Calculated properties

N on O's site in amorphous InGaZnO4, at an O site originally bonded to Ga at 2.02 Å, In at 2.11 Å, In at 2.16 Å, In at 2.29 Å | r²SCAN (remark: a learned potential made the glass; not checked against measurements, and a related check on crystals missed; a single hole may be bound too weakly; one site in one model; includes a lasting rearrangement of the glass) | effective correlation energy U -0.16 eV
amorphous In-Ga-Zn oxide (In:Ga:Zn = 1:1:2), O atom (neighbours Ga at 1.91 Å (which has 4 O), Zn at 1.93 Å (3 O), Zn at 2.01 Å (4 O); 3.32 Å from the defect) at an O vacancy (charge +1; the missing O was bonded to 1 In, 1 Ga and 2 Zn; nearest metals Zn at 1.7 Å, Zn at 2.0 Å, In at 2.3 Å, Ga at 2.9 Å and Ga at 3.7 Å) | HSE06 on r²SCAN geometries (remark: a learned potential made the glass; this form is never the stable one in HSE06) | net s spin on the atom (in its PAW sphere) 0.004 electrons | net p spin on the atom (in its PAW sphere) 0.039 electrons
β-Si3N4 (0001) with surface densities of 6.0 nm⁻² for NH2 and 6.0 nm⁻² for NH, Cl atom (bonded to B; accepting an H bond from N; one of 3 alike) of intact adsorbed BCl3, surface coverage 0.67 nm⁻² | r²SCAN ΔSCF on r²SCAN+rVV10 geometries (remark: not checked against measurements) | core-level Cl 2p3/2 binding-energy shift (relative to Cl bonded to B in gaseous BCl3) -3.76 eV | initial-state part of the Cl 2p3/2 shift (relative to Cl bonded to B in gaseous BCl3) -2.54 eV | final-state (screening) part of the Cl 2p3/2 shift (relative to Cl bonded to B in gaseous BCl3) -1.22 eV
gaseous MgCl(OEt)⁺, doublet, cation of: chloro(ethoxo)magnesium | ωB97X-D3(BJ) | Hirshfeld charge on the Mg atom 0.91 e | Hirshfeld charge on the Cl atom -0.28 e | Hirshfeld charge on the ethoxo ligand 0.38 e | Hirshfeld spin population on the Mg atom 0.02 | Hirshfeld spin population on the Cl atom 0.00 | Hirshfeld spin population on the ethoxo ligand 0.98
3C-silicon carbide, B at the C position (BC) | DD-RSH-CAM (remark: a lower state may be missing; this method missed its lab check on levels) | emission width at 300 K (electron capture at charge 0) 0.45 eV
dissociation of adsorbed AlCl3 into adsorbed AlCl2 and Cl on the Al/Co-terminated CoAl(110) surface | harmonic transition-state theory on optB88-vdW//rev-vdW-DF2 (remark: the same calculation in rev-vdW-DF2 missed its lab check on barriers; it probably has a faster way to split; DFT didn't follow the whole path) | log10 of the forward rate constant in s⁻¹ (200 °C) 7.8 | log10 of the forward rate constant in s⁻¹ (300 °C) 8.6 | log10 of the forward rate constant in s⁻¹ (400 °C) 9.1 | log10 of the backward rate constant in s⁻¹ (300 °C, per site at unit coverages) 6.2 | log10 of the reaction probability per collision from the gas (300 °C) 0.0
non-crystalline SiO2 with 4.1 surface OH groups per square nanometer, reaction O-H* + HfCp(NMe2)3 → O-Hf(C5H5)(NMe2)2* + HNMe2 (HfCp(NMe2)3 = (cyclopentadienyl)tris(dimethylamido)hafnium) at a full inhibitor layer of butyltrihydroxysilane (bound by Si(nBu)(OH)3 + H* → SiC4H11O2* + H2O; 2.8 per nm²), 1.45 nm² of surface per supercell | ωB97M-V//r²SCAN+rVV10 (remark: not checked against measurements; one patch of a glass that a learned potential made; the slab has a lower form) | reaction energy (from the separated reactants to the adsorbed products) -0.33 eV
ordered Hf0.5Zr0.5O2 (space group Pc), H interstitial defect adjacent to Sr at the Hf position (H(i)–Sr(Hf)), polar orthorhombic phase, Hf and Zr in alternate (001) planes, charge -1, C1 symmetry, atom: the defect's H, with 1 O, 1 Zr and 1 Hf as neighbours | r²SCAN | single-atom (Einstein) wavenumber (stiffest axis, with all other atoms held) 3512 cm-1 | single-atom (Einstein) wavenumber (middle axis, with all other atoms held) 937 cm-1 | single-atom (Einstein) wavenumber (softest axis, with all other atoms held) 634 cm-1
In2O3 in the amorphous state, In atom (bonded to 4 O; to 5 O without the defect; 2.64 Å from the defect) at an O vacancy (charge +2; the missing O was bonded to 3 In; nearest metals In at 2.2 Å, In at 2.6 Å, In at 2.7 Å, In at 3.4 Å and In at 3.7 Å) | r²SCAN (remark: not checked against measurements; a learned potential made the glass; includes a lasting rearrangement of the glass; without the cell's charged background, about 0.2 eV higher per unit of positive charge; with the core hole its sign may differ) | initial-state In 1s binding-energy shift (relative to its element's mean in the defect-free film) 0.38 eV | initial-state In 1s binding-energy shift (relative to the same atom without the defect) 0.31 eV
wurtzite GaN (space group P63mc), Zn on Ga's site, charge 0, spin 1/2, about Cs symmetry, nucleus: Ga with 4 N at 1.92 to 1.96 Å, 3.28 Å from the atom with the most spin | PBEsol on HSE06 geometries (remark: the isotropic part lacks core polarization) | isotropic ⁶⁹Ga hyperfine coupling a -12.2 MHz | axial ⁶⁹Ga hyperfine coupling b (A∥ = a + 2b) 1.68 MHz
CuAl2 (space group I4/mcm), Mn on Cu's site | RPBE on r²SCAN geometries | magnetic moment of Mn 2.21 μB
dissociation of an isolated SiF2Cl2 molecule into SiF2Cl and Cl⁻ upon capture of a free electron | PBE0-D3(BJ)//ωB97X-D3(BJ) (remark: not checked against measurements) | thermochemical threshold energy at 0 K 1.28 eV
polar Pca2₁ Hf0.5Zr0.5O2 with cation-site Nb and anion-site N fractions of 6.25% and 3.12% respectively, 0 GPa, one Hf15Zr15Nb2O62N2 quasirandom supercell, spatially uniform +P to −P switching, tetragonal pathway | GGA-PBEsol (remark: the same calculation in r2SCAN+rVV10 missed its lab check; real films switch at far lower fields) | intrinsic coercive field from the path's steepest slope (forward) 11.5 MV/cm | intrinsic coercive field from the path's steepest slope (backward) 13.6 MV/cm
amorphous hydrogenated silicon nitride (SiN:H) with 20 atomic percent hydrogen (simulation cell Si44N62H26), reaction Si-H + NH3 → Si-NH2 + H2 of one molecule with one Si-H bond, average of 3 typical bonds | rev-vdW-DF2 on r²SCAN+rVV10 geometries (remark: barely checked against measurements; the glass is a bond-switching model; probably about 0.2 eV too low, to judge by coupled cluster on molecules) | activation barrier (from the molecule's lowest state beside the bond) 2.11 eV
Cu at the Σ19 (116)[1-10] symmetric tilt grain boundary in bcc Mo, one solute atom per 0.61 nm² | RPBE (remark: only its sign in r2SCAN was checked against measurements) | Rice-Wang change in the work of separation per solute atom (negative if embrittling) (solute left where the cleavage finds it) -0.48 eV
R3m InGaZnO4 with 25% of the In atoms replaced by Si (3.1×10²¹ cm⁻³), crystalline, separate Ga and Zn layers, periodic dopants (q = 0), undoped r2SCAN cell, w/o SOC | HSE06 on r²SCAN geometries (remark: not checked against measurements) | Fermi level above the conduction band edge 2.039 eV
the gas-phase ion-pair formation e⁻ + InMe(SMe) → InMe⁺ + SMe⁻ + e⁻ | PBE0-D3(BJ)//ωB97X-D3(BJ) (remark: not checked against measurements) | thermochemical threshold energy at 0 K 7.22 eV
a-In–Ga–Zn–O with cation ratio In:Ga:Zn = 5:1:6, Zn atom (neighbours O at 1.94, 1.97 and 2.07 Å; H at 1.67 Å; nearest metal Zn at 2.65 Å; 1.67 Å from the defect) at interstitial H (charge 0; as H on metal; nearest metals Zn at 1.7 Å, Zn at 1.7 Å, In at 3.0 Å, Ga at 3.3 Å and Zn at 3.7 Å) | HSE06 on r²SCAN geometries (remark: a learned potential made the glass; the structure isn't a minimum in HSE06; this form is never the stable one in HSE06) | net s spin on the atom (in its PAW sphere) 0.002 electrons | net p spin on the atom (in its PAW sphere) 0.024 electrons | net d spin on the atom (in its PAW sphere) 0.052 electrons
CH3CH(CH3)NCHCNC(CH2)CH3 on the Si-terminated (111) surface of NiSi2 | RPBE//rev-vdW-DF2 (remark: the same calculation in rev-vdW-DF2 missed its lab check) | formation energy (against CH4(g), NH3(g) and H2(g)) 10.26 eV
silicon-I, Si vacancy adjacent to a substitutional Se dopant (VSi–SeSi), charge 0, spin 1, about C3v symmetry, nucleus: Si with 3 Si at 2.35 to 2.37 Å, with the most spin, mean of 3 alike | r²SCAN on HSE06 geometries (remark: the ground state is unsure; the isotropic part lacks core polarization) | isotropic ²⁹Si hyperfine coupling a -242 MHz | axial ²⁹Si hyperfine coupling b (A∥ = a + 2b) -17.8 MHz
HfCl4 adsorbed on OH-terminated amorphous HfO2 (6.7 OH nm⁻²), molecularly adsorbed at 0.84 per nm² | r²SCAN+rVV10 (remark: one small patch, and a learned potential made the glass) | shortest bond from adsorbate Cl to surface Hf 2.75 Å | shortest bond from adsorbate Hf to surface O 2.13 Å | shortest hydrogen bond (O-H···Cl, from the surface's H to the acceptor) 2.24 Å | largest change in Hf-Cl bond length on adsorption 0.207 Å
the gas-phase reaction SeMe(SMe) → SeMe + SMe | a collision-limit estimate on CCSD(T)//PBE0-D3(BJ) (remark: not checked against measurements) | log10 of an upper bound on the high-pressure rate constant in s⁻¹ (200 °C) -7.9 | log10 of an upper bound on the high-pressure rate constant in s⁻¹ (300 °C) -3.4 | log10 of an upper bound on the high-pressure rate constant in s⁻¹ (400 °C) -0.3
anatase cell of 8 TiO2 units with 4 of its titanium atoms replaced by tin, single quasirandom configuration, fully relaxed at zero pressure | HSE06 on r²SCAN+rVV10 geometries (remark: the same calculation in r2SCAN+rVV10 missed its lab check; these methods wrongly put other TiO2 phases below rutile) | energy relative to the rutile phase 46.3 meV per formula unit
InGaZnO4 (R3m) with Mg on 11.1% of the Zn sites (1.4×10²¹ cm⁻³), crystal with Ga and Zn in separate layers, periodic array of neutral dopants, at the undoped r2SCAN lattice, no spin-orbit coupling | TASK on r²SCAN geometries (remark: the same calculation in HSE06 missed its lab check) | theoretical change in the band gap on doping (between the host-like band edges) 0.111 eV
interstitial H at the coincidence interface of tetragonal MoSi2(110) with Ru(0001), 1 solute per 1.24 nm², 7:19 surface unit cell match, twist angle 4.2°, Ru strain 1.6% and 1.3% | r²SCAN (remark: not checked against measurements; an idealized interface, with no sites tried inside the Ru) | segregation energy from an interstitial site in bulk MoSi2 (negative if bound) (most stable site) -1.05 eV
perovskite (SrTiO3)_8 cell with 1 O missing and Y occupying 2 of the Ti positions, lowest-energy configuration found, zero stress, space group P1, pseudocubic axes with a ≤ b ≤ c | GGA-PBEsol (remark: not checked against measurements) | lattice constant a 3.972 Å | lattice constant b 3.978 Å | lattice constant c 4.054 Å | volume per formula unit 64.07 Å³ | mean bond angle at the anions that join octahedra 159.9 degrees | largest deviation of a cell angle from 90° 0.2 degrees
hydroxylated α-Al2O3(0001), with 15.3 bridging OH per nm², F atom (bonded to Si; accepting 2 H bonds from O; one of 4 alike) of intact adsorbed SiF4, coverage 0.73 per nm² | r²SCAN+rVV10 (remark: a bond of the surface opens) | bond length F-Si 1.68 Å | shortest hydrogen-bond length from H to its acceptor (accepted from O) 1.76 Å | height above the adsorbate-free surface's top heavy atom 2.1 Å
reaction Ir(EtCp)(cod)* → Ir(cyclo[CCH2CH2CHCHCH2CH2CH])(EtCp)* + H* on Ir(111) precovered with 3.7 NH per nm², 1.61 nm² cell, cod: 1,5-cyclooctadiene | RPBE//rev-vdW-DF2 (remark: the search may have missed a lower arrangement of the layer; the reactant is unbound in this method, so this means little) | activation barrier from the adsorbed reactant 1.38 eV
(Y, Ta) co-doped monoclinic ZrO2 (P21/c) with 3.12% Y and 3.12% Ta on the cation sites, fully relaxed, single Zr30YTaO64 SQS | r²SCAN+rVV10 (remark: not checked against measurements) | theoretical band gap (counting any defect levels) 4.06 eV
gas-phase dissociative electron attachment e⁻ + GeMe(SiH3) → Ge(SiH3)⁻ + CH3 | PBE0-D3(BJ)//ωB97X-D3(BJ) (remark: not checked against measurements) | thermochemical threshold energy at 0 K 0.91 eV
gas-phase dissociative ionization e⁻ + SiMe3(CF3) → SiMe2(CF3)⁺ + CH3 + 2 e⁻ | r²SCAN-D4//ωB97X-D3(BJ) (remark: not checked against measurements) | thermochemical threshold energy at 0 K 11.02 eV
carbon (space group Fd-3m), substitutional Y dopant (YC), neutral charge state, 1 unpaired electron, defect concentration 1 × 10²⁰ cm⁻³ | HSE06 (partly with r²SCAN force constants) + T-matrix and Boltzmann transport (remark: the same calculation in r2SCAN missed its lab check; leaves out scattering by the defect's spin or reorientation; from a small supercell, whose images affect the defect strongly; rough, as an atom is too loosely held to be harmonic) | lattice thermal conductivity at 200 K 476 W/(m K) | lattice thermal conductivity at 400 K 393 W/(m K) | lattice thermal conductivity at 600 K 371 W/(m K)